{"compound": "gas-phase ligand exchange between Pt(CH₂CHCH₂)₂ and AlH₃ to form PtH(CH₂CHCH₂) and AlH₂(CH₂CHCH₂)", "method": "ωB97X-D3(BJ)", "length of the first reactant's platinum–carbon bond undergoing reaction [Å]": 2.11, "Mayer bond index for the Pt-C bond that reacts in the first reactant": 1.77, "Hirshfeld charge of Pt in the first reactant [e]": 0.27, "d(Al–H) of the reacting bond in the second reactant [Å]": 1.59, "Al-H Mayer BO (reacting bond, reactant 2)": 0.95, "q_Hirshfeld(Al) in reactant 2 [e]": 0.49}
{"compound": "transition state of the gas-phase protolysis Pt(MeCp)(CH3)3 + CH3SH → Pt(CH3S)(CH3)3 + MeCpH", "system": "singlet path; MeCpH: 1-methylcyclopentadiene", "method": "ωB97X-D3(BJ)", "breaking platinum–carbon bond distance [Å]": 2.45, "Mayer bond order (MBO) of the Pt–C bond being broken": 0.64, "breaking hydrogen–sulfur bond distance [Å]": 1.67, "Mayer bond order (MBO) of the H–S bond being broken": 0.46, "Pt···S separation in the nascent bond [Å]": 2.39, "Pt–S Mayer bond order (forming bond)": 0.61}
{"compound": "prereaction complex for the insertion Pt(CH₃)₂(CO)₂(g) + SiHCl(g) → Pt(SiHClCH₃)(CH₃)(CO)₂(g)", "system": "calculated as a singlet", "method": "ωB97X-D3(BJ)", "distance between the Pt and C atoms whose bond is broken in the reaction [Å]": 2.08, "Mayer bond index of the Pt-C bond that the reaction cleaves": 0.88, "Pt–Si distance (bond formed in the reaction) [Å]": 2.48, "Pt-Si Mayer bond order (bond formed by the reaction)": 0.59, "Si–C distance (bond formed in the reaction) [Å]": 3.04, "Si-C Mayer bond order (bond formed by the reaction)": 0.09}